Calculated properties

- NiRuBe2 (Fm-3m): r²SCAN mean atomic volume 9.7 Å^3/atom
- Na2(NO2)(NO3) (C2): HSE calculated VBM–CBM gap 4.69 eV
- PbICl (Pnma): rev-vdW-DF2 calculated min. direct gap 2.75 eV
- LiTiNbN3 (Imm2): isotropic Eliashberg theory in r²SCAN superconducting transition temperature from isotropic Eliashberg theory 14.8 K
- LuMgPd (#189): r²SCAN formation energy per atom -0.68 eV atom⁻¹
- Yb3InP (#123): r²SCAN mass per unit volume 7.94 g/cm3, formation energy ΔE_cp relative to the most competing phases 84 meV per atom, atomization energy per atom 3.28 eV atom⁻¹, DOS at E_F 1.00 per eV per atom
- HgPb2 (#139): GGA-PBEsol ω_ln 4.4 meV, London penetration depth λ_L in the clean limit 36 nm, coherence length ξ of the defect-free superconductor 233 nm, superconducting gap variation over the Fermi surface 30 %, λ⟨ω²⟩ 33 meV²
- antifluorite Cu2Te: HSE formation energy per atom -0.12 eV atom⁻¹; vs experiment: Cu2Te (phase not stated): formation enthalpy -10 kcal/mol (298 K)
- Mg2AlB6 (#191): linear response in r²SCAN electron-phonon coupling constant 0.42
- Ti2NbSb (P42/mmc): r²SCAN formation energy per atom -0.39 eV atom⁻¹
- BaCdTe2 (#36): HSE calculated VBM–CBM gap 1.93 eV
- Cs2SnGeBr6 (#8): r²SCAN+rVV10 formation energy per atom -1.29 eV atom⁻¹
- SrGaSi (#109): r²SCAN mass per unit volume 4.35 g/cm3, formation energy ΔE_cp relative to the most competing phases 53 meV per atom, atomization energy per atom 3.60 eV atom⁻¹, DOS at E_F 0.40 per eV per atom
- CaNb2O6 (P-3): HSE ε_s 19.9; vs experiment: CaNb2O6 (Pbcn): static permittivity 22.8 (298 K, component 11, at 5-500 kHz)
- HfSb (#63): r²SCAN mass per unit volume 10.87 g/cm3, formation energy ΔE_cp relative to the most competing phases -95 meV per atom, atomization energy per atom 5.08 eV atom⁻¹, DOS at E_F 0.57 per eV per atom
- Cd2ZnTeO6 (#146): r²SCAN net magnetic moment μ 0.00 Bohr magnetons per atom